First-principles data

With r2SCAN+rVV10, we obtain for tetragonal Sc3Ru2Ir (P4/mmm, tetragonal) a D(E) averaged from about 0.2 eV below to about 0.2 eV above EF of 0.528 states/eV per atom.
Calculations on tetragonal Mg4PdSn (I422, tetragonal) with revTPSS yield a D(E) averaged from about 0.2 eV below to about 0.2 eV above EF of 0.434 states/eV per atom.
Calculations on tetragonal TiLi (P4/nmm, tetragonal) with optB88-vdW yield a D(E) averaged from about 0.2 eV below to about 0.2 eV above EF of 0.954 states/eV per atom and an avg. Fermi velocity vF of 2.604 10⁵ m/s.
Calculations on monoclinic TaPt5 (C2/m, monoclinic) with r2SCAN+SOC yield a D(E) averaged from about 0.2 eV below to about 0.2 eV above EF of 0.588 states/eV per atom.